First-principles data

| Compound | Case | Theory | Remark | Result |
|---|---|---|---|---|
| interstitial F in amorphous In-Ga-Zn oxide (In:Ga:Zn = 1:1:2) | at a site where it rests at charge -1 as a fluoride ion, with F bonded to Ga at 1.95 Å, In at 2.38 Å, In at 2.39 Å, Fermi level at the conduction band minimum, against ½F2 | HISS | a learned potential made the glass; not checked against measurements; one site in one model | formation energy in charge state -1 -3.73 eV |
| CH2CC adsorbed on W(110) | - | RPBE//rev-vdW-DF2 | the same calculation in rev-vdW-DF2 missed its lab check | formation energy with CH4(g) and H2(g) as reference states 2.91 eV |
| AlH(CH3) on Al-terminated Al3Ti(110) | - | optB88-vdW//rev-vdW-DF2 | the same calculation in rev-vdW-DF2 missed its lab check | formation energy relative to Al(s) and CH4(g) -0.26 eV |
| F on O's site in amorphous In-Ga-Zn oxide (In:Ga:Zn = 1:4:1) | at an O site originally bonded to Ga at 1.80 Å, Ga at 1.81 Å, Ga at 2.03 Å, Fermi level at the conduction band minimum, against ½F2 and ½O2 | DD-PBE0 | a learned potential made the glass; not checked against measurements; one site in one model; the ion has left its site, so it's more like an interstitial near a neutral vacancy | formation energy in charge state -1 0.00 eV |